Crystal, Symmetry, Method, Result
α-LiBNH5, -, r2SCAN+rVV10, average partial charge on lithium by Bader partitioning 0.90 e; average partial charge on boron by Bader partitioning 1.94 e; average partial charge on nitrogen by Bader partitioning -1.51 e; average partial charge on hydrogen by Bader partitioning -0.27 e
C10H8Cl2N2OSV, P-1, r2SCAN+rVV10, average partial charge on nitrogen by Bader partitioning -1.36 e; average partial charge on hydrogen by Bader partitioning 0.12 e; average partial charge on vanadium by Bader partitioning 1.94 e; average partial charge on carbon by Bader partitioning 0.18 e; average partial charge on oxygen by Bader partitioning -0.81 e; average partial charge on sulfur by Bader partitioning 0.17 e